Q: What does r²SCAN give for a Zn atom (neighbours O at 1.86, 1.90 and 2.11 Å; nearest metal Ga at 2.75 Å; 2.11 Å from the defect) at an O vacancy (charge +1; the missing O was bonded to 2 Ga and 1 Zn; nearest metals Ga at 1.8 Å, Ga at 1.8 Å, Zn at 2.1 Å, Zn at 2.9 Å and Zn at 3.6 Å) in low-density a-InGaZnO₄ (ρ = 5.24 g/cm³) (remark: a learned potential made the glass; the structure isn't a minimum in HSE06; this form is never the stable one in HSE06)?
A: The local s spin magnetization inside the PAW sphere is 0.004 electrons, the n_p↑ − n_p↓ within the atomic PAW sphere is 0.024 electrons and the local d spin magnetization in the PAW sphere is 0.025 electrons.